Calculated properties

At the DFT-r2SCAN level, As3SbSi2Zn2 in C2 shows an energy of formation of -0.2 eV per atom.
According to PET-OMat-S (machine-learned potential), AuBiGe in P3m1 (remark: doubtful: it relaxed to a cell whose proportions differ from the given one's by over 8%; without LO-TO splitting) has a top optical phonon of 160 cm⁻¹.
At the MACE-MPA-0 (machine-learned potential) level, BaMg2O3 in Immm (-2.25% biaxial strain in the (010) plane) shows a volume of 13 Å³ per atom.
At the DFT-r2SCAN level, InN4ScY2 in P4mm ((001)-plane biaxial strain: +1%) shows a volume of 14 Å³ per atom.